DFT results

At the DFT-HSE06 level, SrV4O10 (space group P-1) shows a heat of formation of -2.66 eV/atom.
At the DFT-r2SCAN level, Ba3NbFe2O9 (space group P-3m1) (remark: doubtful) shows a heat of formation of -2.63 eV/atom.
According to r²SCAN+D3(BJ)-ATM, ordered In0.5Ga0.5O (space group R-3m) (remark: doubtful: it includes the strain energy of another functional's geometry) has a heat of formation of -1.68 eV/atom.
At the DFT-r2SCAN level, SrPd3CuAg (space group P63/mmc) shows a heat of formation of -0.35 eV/atom.